{"formula": "amorphous HfO2 on monolayer MoS2", "case": "Hf atom (bonded to 6 O at 1.98 to 2.28 Å; 2.7 Å from the defect's centre; 2.3 Å into the amorphous HfO2 from the interface) at interstitial H (charge +1; 0.2 Å into the amorphous HfO2 from the interface) in a stack", "xc": "PBEsol ΔSCF on HSE06+D3(BJ) geometries", "remark": "atoms' shifts narrowly missed their lab check; one small model of the interface; the frozen core made Hf's shifts 21% too large in test molecules", "defect-induced shift in the Hf 4f binding energy of the same atom [eV]": 0.56, "initial-state Hf 4f binding energy shift relative to the same atom in the defect-free structure [eV]": 0.53, "final-state contribution to the Hf 4f core-level shift relative to the same atom without the defect [eV]": 0.03}